DFT results

Within LDA on r2SCAN+rVV10 geometries, paired Sc_Al substituents at the 180° DW on (21-30) in wz-AlN (IDB* model, kink interval 2½ cells, step mechanism: kink motion, charge: 0, sites: (0.333, 0.667, 0) and (-0.333, 0.333, 0.5) in nonpolar parent cell coordinates, wall area per defect: 82 Å²) (remark: not checked against measurements) is found to have a highest overall energy barrier for domain-wall motion past the defect in the easier direction of 1.082 eV, a highest overall energy barrier for domain-wall motion past the defect in the harder direction of 1.082 eV and a clean-wall barrier for an equal wall area of 0.976 eV.
polar orthorhombic Pca2₁ HfO2 with Y on an Hf site paired with a vacant O site at the 180° domain wall on (010) (tetragonal mode preserved across the wall, polar layers in registry, charge state +1, defect pair at (0, 0, 0) and (0.25, -0.25, 0.25) in the nonpolar parent cell, 3-fold coordinated O site, one pair per 53 Å² of wall, wall motion with O remaining inside its cation tetrahedron) was studied in HSE06 on r2SCAN+rVV10 geometries (remark: not checked against measurements; the wall slides freely from some places; uncorrected for its images' field, which can attract the wall), where its highest overall energy barrier for domain-wall motion past the defect in the easier direction equals 0.695 eV and its highest overall energy barrier for domain-wall motion past the defect in the harder direction equals 0.812 eV.
polar orthorhombic Pca2₁ Hf0.5Zr0.5O2 with Al on an Hf site paired with a vacant O site at the 180° domain wall on (010) (tetragonal pattern preserved, polar layers aligned, layered cation ordering along c, charge state +1, defect at (0, 0, 0) and (0.25, -0.25, -0.25) in the nonpolar parent cell, 3-fold coordinated O site, one defect per 53 Å² of wall area, wall motion with O remaining inside its cation tetrahedron) was studied in LDA on r2SCAN+rVV10 geometries (remark: not checked against measurements; the wall slides freely from some places; uncorrected for its images' field, which can attract the wall), where its highest overall energy barrier for domain-wall motion past the defect in the easier direction equals 0.344 eV and its highest overall energy barrier for domain-wall motion past the defect in the harder direction equals 0.419 eV.
Within LDA on r2SCAN+rVV10 geometries, N replacing a host O atom at the head-to-tail 90° domain wall lying in the (011) plane of orthorhombic Hf0.5Zr0.5O2 (Pca2_1, No. 29) (a twin that exchanges b and c, by the operation (a,c,b), cations ordered in planes that alternate along a, charge -1, defect at (0.25, 0.75, 0.75) of the non-polar parent's cell, 3-fold O site, one defect per 75 Å² of wall, wall moving with oxygen staying in its cation tetrahedron) (remark: not checked against measurements; the periodic cell distorts the wall's potential step; the wall slides freely from some places; uncorrected for its images' field, which can attract the wall) is found to have a highest overall energy barrier for domain-wall motion past the defect in the easier direction of 0.218 eV and a highest overall energy barrier for domain-wall motion past the defect in the harder direction of 0.242 eV.